DFT results

## MgNi2Al (P4/mmm)
SCAN results
average volume per atom: 12.5 Å³ per atom

## C2F4 (P21/c), under 2 GPa
rev-vdW-DF2 results
average volume per atom: 10.9 Å³ per atom